DFT results

VSi₂ (P6₂22), S trapped at a vacancy of Si, S coordinated by 5 V and 7 Si; r²SCAN; minimum S-V distance 2.42 Å; minimum S-Si distance 2.53 Å; distance from S to the nearest ideal Si lattice site (vacant) 0.06 Å